Calculated properties

MnCu4In (space group P63mc) / r2SCAN / elastic shear modulus 47 GPa / Young modulus 126 GPa